DFT results

- the gas-phase reaction Nb(OH)5 → Nb(OH)4 + OH: a collision-limit estimate on r²SCAN-D4//PBE0-D3(BJ) (remark: not checked against measurements) upper-limit estimate of log10(k_∞ / s⁻¹) at T = 200 °C -27.7, upper-limit estimate of log10(k_∞ / s⁻¹) at T = 300 °C -19.7, upper-limit estimate of log10(k_∞ / s⁻¹) at T = 400 °C -14.1
- gas-phase reaction YCp3(NH3) → YCp3 + NH3: a collision-limit estimate on PBE0-D3(BJ) (remark: not checked against measurements) upper-limit estimate of log10(k_∞ / s⁻¹) at T = 200 °C 8.9, upper-limit estimate of log10(k_∞ / s⁻¹) at T = 300 °C 10.3, upper-limit estimate of log10(k_∞ / s⁻¹) at T = 400 °C 11.2